monoclinic O6ScSr2U (P2_1/c)
functional: r2SCAN+U
electron mass 10° off the ab-plane normal: 1.7 mₑ
electron m* (∥ b): 2.0 mₑ
effective electron mass at 10° to the a direction: 2.2 mₑ

tetragonal Ca2Ge4Ir3Zn (P-4m2)
functional: DFT (r2SCAN)
reflectivity (450 nm): 45 %
reflectivity (550 nm): 49 %
reflectivity (633 nm): 68 %
reflectivity (650 nm): 70 %

tetragonal Al2CuPd (P4/mmm)
functional: DFT (r2SCAN)
worst-axis ρ0λ: 14.0 ×10⁻¹⁶ Ω m²

CaZrGeO5 (P-1)
functional: r2SCAN shifted to the HSE06 gap
long-wavelength refractive index: 1.85
high-frequency dielectric constant ε∞: 3.42
589 nm refractive index: 1.88
birefringence in the long-wavelength limit: 0.075
birefringence Δn at 589 nm: 0.082
Abbe number Vd: 44